With hybrid DFT (HSE06), we obtain for a vanadium dopant on an Al site in aluminum nitride (charge +1, spin 1/2, about Cs symmetry, nucleus: Al with 4 N at 1.87 to 1.92 Å, 3.14 Å from the atom with the most spin, mean of 2 alike) (remark: sensitive to the k-mesh) a quadrupole coupling eQVzz/h of ²⁷Al of 4.21 MHz, a field-gradient asymmetry η of 0.64, a net spin on the atom (in its Voronoi cell) of 0.003 electrons, a net s spin on the atom (in its PAW sphere) of 0.001 electrons and a net p spin on the atom (in its PAW sphere) of 0.002 electrons.

With r²SCAN on HSE06 geometries, we obtain for the Cu_{i}-Ga_{Al} complex in corundum (alumina) (charge 0, spin 1/2, about C3 symmetry, nucleus: Al with 6 O at 1.87 to 1.95 Å and 1 Cu at 2.28 Å, 4.37 Å from the atom with the most spin) (remark: this charge is never the stable one) a quadrupole coupling eQVzz/h of ²⁷Al of -3.12 MHz and a net spin on the atom (in its Voronoi cell) of 0.003 electrons.